DFT-r2SCAN predicts that Rb3AlGa2O6 (No. 12) (remark: without LO-TO splitting) has a maximum zone-center phonon frequency (no LO-TO splitting) of 569 cm^-1.
DFT-PBEsol gives KBaHgSb (No. 216) a lowest optical-branch frequency at the BZ center (negative for an imaginary mode) of 44.50 cm^-1 and a double refraction (ne − no) of 0.000.
DFT-PBEsol gives Ta3Ni (P4/mmm) a density of 15.70 g/cc, an average nearest-neighbour interatomic distance of 2.690 Å, a lattice parameter a of 2.779 Å, a lattice parameter c of 8.241 Å and a d_avg (Ta site to first-shell neighbours) of 2.909 Å.
DFT-r2SCAN predicts that LaYSbN2 (No. 107) has a density of 5.842 g/cc, an average nearest-neighbour interatomic distance of 2.517 Å, a lattice parameter a of 4.243 Å, a lattice parameter c of 11.92 Å and a mean distance d_avg of the 4 nearest atoms from the N site of 2.332 Å.
rVV10 gives AsP (P-3m1) (at 6 GPa) (remark: without LO-TO splitting) a maximum zone-center phonon frequency (no LO-TO splitting) of 410 cm^-1.
SCAN predicts that ZrAl2 (zirconium dialuminide) (No. 191) (-4.5% strain along [1-100], no Poisson relaxation) has a density of states within about 0.2 eV of the Fermi energy of 0.341 states/eV per atom, a Fermi velocity averaged over the Fermi surface of 6.952 10⁵ m/s, an E_strained − E_unstrained of 28.98 meV per atom and a uniaxial tensile stress (negative in compression) of -12.06 GPa.
DFT-HSE06 gives Ba4Ge3O10 (No. 139) a calculated smallest direct gap of 2.204 eV.
DFT-PBEsol gives InNbO4 (Pnc2) (-1.2% biaxial strain in the (001) plane) a lowest optical-branch frequency at the BZ center (negative for an imaginary mode) of 124.0 cm^-1, a ⟨ε∞⟩ of 5.303 and a long-wavelength index of refraction (isotropic average) of 2.303.